* HfW2VC4 (P4/mmm): DFT-LDA density of states N(E) averaged over approximately E_F ± 0.2 eV 0.459 states/eV per atom